Within r²SCAN, Ba8 In2 Sr1 in Imm2, #44 is found to have an average volume per atom of 52.8 A^3/atom.
Within r²SCAN+U, Br6 In2 K1 Pu1 in R3, #146 is found to have an electron occupation of the 5f subshell per plutonium atom of 5.2, a Pu 5f-band center vs. VBM (occupied states) of -0.81 eV, an electron occupation of the 4p subshell per bromine atom of 5.4 and a Br 4p-band center vs. VBM (occupied states) of -2.24 eV.